Q: What does HSE06 ΔSCF give for the mean line of the regular Si atoms inside the Si in a stack of nitrided SiO2 on Si(110) (remark: one small model of the interface)?
A: The silicon 2p photoelectron binding energy E_b below the Si valence-band top, calibrated to one experimental reference line is 99.13 eV.

Task: estimate the r²SCAN ΔSCF result for a Si atom (bonded to 3 O at 1.60 to 1.61 Å and 1 F at 1.63 Å; bonded to the added F; 3.6 Å into the amorphous SiO2 from the electrode's outer plane) at F on O's site (2.1 Å into the amorphous SiO2 from the electrode's outer plane) in a stack of pair of (001) TiN electrodes separated by amorphous HfO2 and amorphous SiO2 (stack enriched in O by 1.7 atoms/nm²) (remark: atoms' shifts narrowly missed their lab check; one small model of the interface; the oxide's binding energies are probably too high).
Answer: Fermi-level-referenced Si 2p binding energy (calibrated with one measured line) 104.32 eV

Task: estimate the HSE06 ΔSCF result for the mean line of the regular Si atoms inside the Si in a stack of HfO2 on Si(001) with a nitrided SiO2 interfacial layer (remark: one small model of the interface).
Answer: silicon 2p photoelectron binding energy E_b below the Si valence-band top, calibrated to one experimental reference line 99.12 eV

Task: estimate the HSE06 ΔSCF result for the mean line of the regular Si atoms inside the 4H-SiC in a stack of nitrided SiO2 on 4H-SiC(11-20) (remark: one small model of the interface).
Answer: Si 2p BE (vs. 4H-SiC VBM, calibrated to one measured line) 99.26 eV